When the V_C^{×} defect in rhombohedral ZnCdC2O6 (R-3) (40-atom cell) is calculated with r²SCAN, the total spin moment ms of the cell is 4 μ_B and the largest local spin magnetic moment μ_spin is 1.125 μ_B.

We ran PBE on the (010) surface of HfPtSi (Pnma) (7.7 Å film) and found that its work function Φ is 4.55 eV.

We ran MACE-MPA-0 (machine-learned potential) on the O_i^{×} defect in monoclinic BST50 (BaSrTi2O6) (Pm) (30-atom cell, from the pure elements) and found that its energy of formation is 1.47 eV.

When a (100)-oriented orthorhombic InGaSb2 surface (Pmn2_1) (8.9 Å film) is calculated with r²SCAN, the calculated bandgap is 0.89 eV. Measurements on bulk Ga0.5In0.5Sb (alloy, F-43m) find a band gap of 0.43 eV.

When the Ga_Si defect (site 2 of 2) in hexagonal palladium silicide (16.7% Ga) is calculated with PBEsol, the near-Fermi-level density of states (DOS, window half-width ≈ 0.4 eV) is 0.292 states/eV per atom.

When a (111)-oriented gamma′-WCo3 surface (6.2 Å film) is calculated with PBE, the near-Fermi-level density of states (DOS, window half-width ≈ 0.2 eV) is 1.182 states/eV per atom, the spin polarization near EF is -48.18 % and the largest local spin magnetic moment μ_spin is 0.775 μ_B.

When orthorhombic TaTiZnSi (Fmmm) is calculated with RPBE (remark: doubtful: it includes the strain energy of another functional's geometry), the E_f is -0.21 eV/atom.

When hexagonal Ag2BC (P-6m2) is calculated with PBEsol, the volume per atom is 12.7 Å³ per atom.